Simulation summary

Formula  Space group  Case  Functional  Remark  Result
CuAu-ordered Ga<sub>0.5</sub>Al<sub>0.5</sub>As  P-4m2  Mo<sub>Ga</sub> center, ordered phase of the alloy  r2SCAN with HSE06 band edges  -  zero phonon line (hole capture at charge 0) 1.07 eV; relaxation energy (hole capture at charge 0) 0.08 eV; emission width at 300 K (hole capture at charge 0) 0.15 eV
niobium(III) nitride  P-6m2  vacancy-assisted Ru migration, Nb-substitutional, in a pair with V_Nb, rich limits at Δμ<sub>i</sub> = 0 or zero vacancy formation energy, whichever is reached first, without other compounds  RPBE on r2SCAN geometries  the same calculation in r2SCAN missed its lab check; diffusion in real samples may be far faster  activation energy of diffusion with equilibrium vacancies (Nb-rich) 5.04 eV; activation energy of diffusion with equilibrium vacancies (N-rich) 3.13 eV
AlCpCl adsorbed on Al/Sc-terminated Al3Sc(111)  -  -  rev-vdW-DF2  some starts fell apart, so it may be short-lived  shortest bond from adsorbate Al to surface Al 2.57 Å; shortest bond from adsorbate Al to surface Sc 2.98 Å; shortest bond from adsorbate C to surface Sc 2.74 Å; shortest bond from adsorbate Cl to surface Sc 2.68 Å; longest C-C bond length within the adsorbate 1.47 Å; Al-C bond length within the adsorbate 2.07 Å
bare C54-TiSi2(001)  -  N atom (bonded to C and N, and to Ti of the surface) of intact adsorbed benzotriazole, coverage 0.64 per nm²  r2SCAN+rVV10  the thin slab distorts; the surface is metastable, as it has a lower form  bond length N-C 1.39 Å; bond length N-N 1.40 Å; bond length N-Ti (to the surface) 2.16 Å; height above the adsorbate-free surface's top heavy atom 1.7 Å